compound  space group  method  remark  formation energy [eV/atom]
Ca2Al7Ga  C222  MS-PBEl  doubtful: it includes the strain energy of another functional's geometry  -0.20